First-principles data

An ordered monolayer of the carboxylic acid C9H18O2 (R-COOH → RCOO* + ½ H2, R = octyl) on bare CoSi2(111), ending in a Si-Co-Si trilayer was studied in BEEF-vdW on rev-vdW-DF2 geometries (remark: not checked against measurements; a small difference, which magnifies errors; at one density or more, includes a rearrangement of the surface), where its reaction energy per additional molecule as coverage goes from 4.10 to 5.47 nm⁻² (negative if favourable) equals 3.4 eV.
Within LC-ωPBE-D3(BJ)/SMD//B3LYP-D4, Ta-O bond cleavage in TaO(OH)2-OTaO(OH)2 by (COOH)2(aq), with TaO(OH)2-OTaO(OH)2 as a model cluster for Ta2O5 (pathway with the entering group first bound to the metal, at 1 M etchant with 3 more explicit waters) (remark: this method missed its lab check; the metal has fewer neighbors than in many solids, so may react far more easily than its film; the metal may hold too few waters; ωB97M-V's barriers on metals are below measured ones; forms with a further bridge, which can be much lower, were left out) is found to have a ΔG‡(25 °C, largest rise from reactants or any earlier minimum) of 65.2 kJ/mol and a log10 of the reaction rate per bond in 1/s from the Eyring equation at 25 °C with 1 M etchant of 1.4.
an adsorbed molybdenum cluster of 5 atoms on clean GaN(10-10) (most stable structure located, not reacted with the substrate) was studied in r²SCAN+rVV10 (remark: this method missed its lab check; the intact adatom is only metastable), where its cluster binding energy per atom vs. separated adatoms on the surface (positive = bound) equals 1.36 eV.
a-HfO2/a-Al2O3 interface with a nearby oxygen vacancy (a-Al2O3 side, 0.9 Å from interface 1, local coordination 2 Al + 1 Hf) was studied in HSE06 (remark: one site in one model), where its total spin magnetisation in charge state +2 equals 0.00 μB and its shortest interatomic distance across the vacant site, Al-Hf, for charge state q = +2 equals 4.19 Å.